Simulation summary

| crystal | space group | system | functional | remark | result | experimental value |
|---|---|---|---|---|---|---|
| intermetallic CoCuSn2 | P-3m1 | - | rSCAN | - | electronic density of states near the Fermi level (within about 0.2 eV) 0.586 states/eV per atom; average band velocity magnitude at E_F 6.059 10⁵ m/s | - |
| strontium platinum silver antimonide Sr2Pt4AgSb3 | P-4m2 | uniaxial [001] strain of -4.5% | r²SCAN | - | mean strain normal to the load axis 2.056 % | - |
| tantalum titanium selenide TaTiSe4 | P2/m | - | rev-vdW-DF2 | - | calculated VBM–CBM gap 0.00 eV | - |
| famatinite-type Cu3SbSe4 | - | uniaxial [001] strain of +1% | r²SCAN | - | calculated VBM–CBM gap 0.00 eV | unstrained Cu3SbSe4 (I-42m): band gap 0.3 eV (direct, approximate) |
| FeS6F2 | P-1 | FM state | r2SCAN+rVV10 | - | volume 18.3 Å³/atom | - |
| intermetallic ScNi5 | P6/mmm | shear strain of +6.75% between the [1-100] and [11-20] directions | GGA-PBEsol | - | net spin moment 0.20 Bohr magnetons per atom | - |
| Al6TeSe2S3 | P3m1 | fixed Ga6TeSe2S3 cell | r2SCAN+D3(BJ) | - | calculated minimum direct band gap 1.742 eV | - |
| strontium gold oxide Sr4Au2O | P21/m | - | GGA-PBEsol | - | electronic density of states near the Fermi level (within about 0.4 eV) 0.467 states/eV per atom | - |
| In2Ga2PSb3 | P3m1 | external pressure of 2 GPa | r²SCAN | - | volume 28.7 Å³/atom | - |
| Cu2MnHfS4 | I-42m | - | r2SCAN+rVV10 | - | net spin moment 0.00 Bohr magnetons per atom | - |
| tin sulfide Sn3S | Pmm2 | biaxially strained by +2% in the (001) plane | vdW-DF-cx | - | E_strain 6.630 meV per atom; ⟨σ_∥⟩ (tension positive) 1.763 GPa | - |
| In2SSe2 | P-3m1 | - | r2SCAN+D3(BJ) | - | length of lattice vector a 3.905 Å; lattice parameter c 9.404 Å; density ρ 5.612 g/cc; mean NN distance 2.672 Å | - |
| LiCuAlGaSe4 | Ama2 | - | PBEsol+D3(BJ) | doubtful: it includes the strain energy of another functional's geometry | energy relative to the I-4 ordering 0.465 meV per atom | - |
| CaGa2SSe3 | P1 | - | GGA-PBEsol | - | volume 24.9 Å³/atom | - |
| CO2 | Pnma | external pressure of 2 GPa | r2SCAN+D3(BJ) | - | CBM effective mass 0.92 m₀ | - |
| BaLaFeTiO6 | I-4 | - | r²SCAN | not the ground state | volume 12.5 Å³/atom | - |